First-principles data

When TlH<sub>3</sub>S<sub>2</sub> (P-1, triclinic) is calculated with r2SCAN+rVV10, the ⟨V<sub>Bader</sub>⟩(Tl) is 34.0 Å³, the ⟨V<sub>Bader</sub>⟩(H) is 6.1 Å³ and the ⟨V<sub>Bader</sub>⟩(S) is 28.4 Å³.
We ran DFT (r2SCAN) on La2Pt4AgSi3 (P-4m2) and found that its ε<sub>2</sub> at 0.5 eV excluding the intraband (Drude) term is 60, its ε<sub>2</sub> at 0.75 eV excluding the intraband (Drude) term is 41, its ε<sub>2</sub> at 1 eV excluding the intraband (Drude) term is 31, its ε<sub>2</sub> at 1.25 eV excluding the intraband (Drude) term is 21, its ε<sub>2</sub> at 1.5 eV excluding the intraband (Drude) term is 17 and its ε<sub>2</sub> at 2 eV excluding the intraband (Drude) term is 12.